Computed values

Formula  Symmetry  Functional  Result
Ba2Sr2Zr3O8Se2  I4/mmm  the study of doping limits (r²SCAN, against HSE06's band edges)  p-type doping limit above the valence-band top 0.13 eV; n-type doping limit below the conduction-band bottom -0.01 eV
TiSi5N8  Pm  the study of doping limits (r²SCAN, against HSE06's band edges)  p-type doping limit above the valence-band top -0.09 eV; n-type doping limit below the conduction-band bottom -0.39 eV
YIn15N16  I-43m  the study of doping limits (r²SCAN+rVV10, against HSE06's band edges)  p-type doping limit above the valence-band top 0.15 eV; n-type doping limit below the conduction-band bottom -2.74 eV
InGaTe2  P-6m2  the study of doping limits (r²SCAN+rVV10, against HSE06's band edges)  p-type doping limit above the valence-band top -0.70 eV
orthorhombic BiSbSe3  -  the study of doping limits (r²SCAN+rVV10, against HSE06's band edges)  p-type doping limit above the valence-band top 0.21 eV; n-type doping limit below the conduction-band bottom 0.07 eV
ordered Sc0.0625Ga0.9375N  I-43m  the study of doping limits (r²SCAN, against HSE06's band edges)  p-type doping limit above the valence-band top 0.27 eV; n-type doping limit below the conduction-band bottom -1.01 eV
TlDyS2  R-3m  the study of doping limits (r²SCAN+rVV10, against HSE06's band edges)  p-type doping limit above the valence-band top -0.86 eV; n-type doping limit below the conduction-band bottom 0.61 eV; higher doping limit 0.61 eV
Zn2TaN3  Cmc2_1  the study of doping limits (r²SCAN, against HSE06's band edges)  p-type doping limit above the valence-band top 1.27 eV; n-type doping limit below the conduction-band bottom 0.30 eV; higher doping limit 1.27 eV
ordered Sn0.5Ge0.5Se0.5S0.5  Pmc2_1  the study of doping limits (r²SCAN+rVV10, against HSE06's band edges)  p-type doping limit above the valence-band top -0.18 eV; n-type doping limit below the conduction-band bottom 0.42 eV
HfOSe  P2_13  the study of doping limits (r²SCAN, against HSE06's band edges)  p-type doping limit above the valence-band top 0.35 eV; n-type doping limit below the conduction-band bottom 0.02 eV
AgGa5S8  P-42m  the study of doping limits (r²SCAN+rVV10, against HSE06's band edges)  p-type doping limit above the valence-band top 0.39 eV; n-type doping limit below the conduction-band bottom 0.74 eV; lower doping limit 0.39 eV
ordered SiSe0.5S1.5  C2  the study of doping limits (r²SCAN+rVV10, against HSE06's band edges)  p-type doping limit above the valence-band top -0.73 eV; n-type doping limit below the conduction-band bottom -0.72 eV; higher doping limit -0.72 eV
CsMgI3  P6_3/mmc  the study of doping limits (r²SCAN+rVV10, against HSE06's band edges)  p-type doping limit above the valence-band top -0.04 eV; n-type doping limit below the conduction-band bottom 0.70 eV
BiAl3Te6  P-31m  the study of doping limits (r²SCAN+rVV10, against HSE06's band edges)  p-type doping limit above the valence-band top 0.01 eV; n-type doping limit below the conduction-band bottom 0.67 eV
CaCd2ZnS4  Pc  the study of doping limits (r²SCAN, against HSE06's band edges)  p-type doping limit above the valence-band top 0.68 eV
MgGe2S2  P-3m1  the study of doping limits (r²SCAN, against HSE06's band edges)  p-type doping limit above the valence-band top -0.94 eV; n-type doping limit below the conduction-band bottom -0.21 eV
Sn13Ge4  Fd-3m  the study of doping limits (r²SCAN, against HSE06's band edges)  p-type doping limit above the valence-band top 0.00 eV; n-type doping limit below the conduction-band bottom -1.04 eV
AlGeSe  R-3m  the study of doping limits (r²SCAN+rVV10, against HSE06's band edges)  p-type doping limit above the valence-band top -0.86 eV
CsGaSe2  C2/c  the study of doping limits (r²SCAN, against HSE06's band edges)  p-type doping limit above the valence-band top -0.13 eV
LiBC  P6_3/mmc  the study of doping limits (r²SCAN, against HSE06's band edges)  p-type doping limit above the valence-band top -0.62 eV; n-type doping limit below the conduction-band bottom -1.00 eV
SiC  R3m  the study of doping limits (r²SCAN, against HSE06's band edges)  p-type doping limit above the valence-band top -0.69 eV; n-type doping limit below the conduction-band bottom -1.60 eV
MgZn5O6  C2  the study of doping limits (r²SCAN, against HSE06's band edges)  p-type doping limit above the valence-band top 0.15 eV; n-type doping limit below the conduction-band bottom -1.75 eV
SrZnAsF  R-3m  the study of doping limits (r²SCAN+rVV10, against HSE06's band edges)  p-type doping limit above the valence-band top -0.78 eV; n-type doping limit below the conduction-band bottom 0.94 eV
B2AsP  P3m1  the study of doping limits (r²SCAN+rVV10, against HSE06's band edges)  p-type doping limit above the valence-band top -1.35 eV; n-type doping limit below the conduction-band bottom -0.05 eV